Q: What does r2SCAN meta-GGA give for BaP2Ti in R-3m?
A: The density of states within about 0.2 eV of the Fermi level is 0.219 states/eV per atom and the mean Fermi velocity is 4.900 10⁵ m/s.

Q: What does PET-OMAD-S (machine-learned potential) give for Mo2RhNi in P4/mmm?
A: The shear modulus (Hill average) is 117.9 GPa, the Young's modulus (Hill average) is 305.3 GPa, the elastic constant C11 is 335.4 GPa, the elastic constant C12 is 232.6 GPa, the elastic constant C13 is 175.3 GPa and the elastic constant C33 is 394.9 GPa.

Q: What does PET-MAD-S 1.6 (machine-learned potential) give for AlGaMg6 in P4/mmm (remark: without LO-TO splitting)?
A: The top optical phonon is 280 cm-1.

Task: estimate the MACE-MPA-0 (machine-learned potential) result for AgAl5Ga in P4/mmm.
Answer: bulk modulus 71 GPa